Calculated properties

* cubic Xe(100) covered by tetragonal Sn(100): r2SCAN+rVV10 shortest distance across 4.11 Å, interface dipole 0.197 eV
* monoclinic Ga2S3(010) covered by hexagonal Zr(0001): r2SCAN+rVV10 shortest distance across 2.50 Å